crystal	symmetry	system	functional	remark	result
RuGaF6	R-3	-	HSE06 hybrid DFT	doubtful	computed maximum bandgap in the neighbourhood of the Fermi energy 2.800 eV
Ni₅InP (nickel indium phosphide)	P4/mmm	neutral Ni vacancy (12-fold site), 28-site supercell	r2SCAN meta-GGA	-	average DOS within approximately ±0.4 eV of the Fermi level 0.416 states/eV per atom
Fe-Ir compound Fe₂Ir	Cmcm	-	r2SCAN meta-GGA	not the ground state; doubtful	total magnetic moment per atom 1.85 μB/atom
La-Al-Sn compound La₄AlSn₃	Pmm2	neutral La vacancy (next to 1 Al and 6 Sn), 32-site supercell	HSE06 hybrid DFT	-	average DOS within approximately ±0.4 eV of the Fermi level 0.628 states/eV per atom
CdCl₂ (cadmium chloride)	R3̄m	sheet, 5-layer-thick film	r2SCAN+D3(BJ)	-	ionization potential 8.30 eV
Ge	P-3m1	Ti substituting for Ge, 1 in 36	vdW-DF-cx	doubtful: it includes the strain energy of another functional's geometry	substitution energy 1.39 eV
SrPtZn	Pnma	Ga substituting for Pt, 1 in 8	HSE06 hybrid DFT	-	average DOS within approximately ±0.4 eV of the Fermi level 0.375 states/eV per atom
La₂MnPt₃As₄ (lanthanum manganese platinum arsenide)	P4̄m2	neutral As vacancy (site 2 of 3), relative to the pure elements, supercell of 30 atoms	PET-OMat-S (machine-learned potential)	not the ground state	energy of formation 0.59 eV
La-Co-Ag compound La₂CoAg	P2₁/m	(110) slab, 10.3 Å thick film	HSE06 hybrid DFT	-	work function Φ 2.82 eV
Nb1 Se4 Te2 Ti2	C2/m	-	HSE06 hybrid DFT	doubtful: it includes the strain energy of another functional's geometry	excess enthalpy over a mechanical mixture of C2/m NbTi₂Te₆ and C2/m NbTi₂Se₆ 6.110 meV atom⁻¹
HfNb₂WN₄ (hafnium niobium tungsten nitride)	P6̄m2	(112̄0) slab, 4.5 Å thick film	GGA-PBEsol	-	work function Φ 3.99 eV
BaNiO₃ (barium nickel oxide)	P6₃mc	Rb at the Ba position, 1 out of 6	HSE06 hybrid DFT	doubtful: it includes the strain energy of another functional's geometry	substitution energy 5.89 eV
Mn-Pt-Ni compound MnPt₂Ni₉	-	(0001) film, approx. thickness: 12 Å, orientation: {111} (parent cubic basis), substitution: Fe for outermost Ni	r2SCAN meta-GGA	-	total magnetic moment per atom 1.50 μB/atom
Cu-Ga compound CuGa₅	I4/mcm	Ni at the Cu position, 1 out of 4	LAK	-	average DOS within approximately ±0.4 eV of the Fermi level 0.252 states/eV per atom
HfPtSe2Te2	Cm	-	r2SCAN+D3(BJ)	-	average interlayer distance d 6.306 Å
LaRh₂O₆ (lanthanum rhodium oxide)	P3̄1m	-	optB88-vdW	-	average DOS within approximately ±0.4 eV of the Fermi level 0.768 states/eV per atom; DOS spin polarization near EF -10.80 %; max. atomic spin moment ms 0.489 μ_B
GeSi5	Pmn21	-	r2SCAN meta-GGA	-	atomic volume 20.5 Å³ per atom
Zr-Nb-Ag compound Zr₂NbAg	-	(110) film, thickness ≈ 7 Å, Li substituted for the outermost Ag	rMS-RPBEl	-	work function Φ 3.94 eV
CsRbMgMnF6	Pmmm	-	GGA-PBEsol	-	ΔEf -2.89 eV per atom
Na₃Ca₂TaO₆ (sodium calcium tantalum oxide)	Fddd	N at the O position (site 1 of 2), 1 out of 12	HSE06 hybrid DFT	-	computed maximum bandgap in the neighbourhood of the Fermi energy 2.461 eV; computed HOMO-LUMO gap 2.413 eV; total spin moment per cell 1 μ_B; max. atomic spin moment ms 0.704 μ_B
Mo3 Se4 Te4 W1	Cm	sheet, layer count 1	r2SCAN+D3(BJ)-ATM	-	hole conductivity effective mass (directional harmonic mean) 0.686 m_e
Ba2SrTeO6	R-3	Ag substituting for Sr, 1 in 4	MS1	-	computed maximum bandgap in the neighbourhood of the Fermi energy 2.913 eV; computed HOMO-LUMO gap 0.000 eV
Br1 Cl2 Ru1	Cc	-	r2SCAN+D3(BJ)	-	lattice parameter along the a axis 7.309 Å; cell parameter along the b axis 11.07 Å; c 5.704 Å
Ni₅O₈ (nickel oxide)	R3̄m	S at the O position (3-fold site), 1 out of 16	GGA-PBEsol	doubtful	substitution energy 1.18 eV